Q: What does GGA-PBEsol give for Br substituting for Te (next to 4 Hg) in CdHg4Te5 [I-4] (20% Br)?
A: The computed highest occupied to lowest unoccupied eigenvalue gap is 0.000 eV.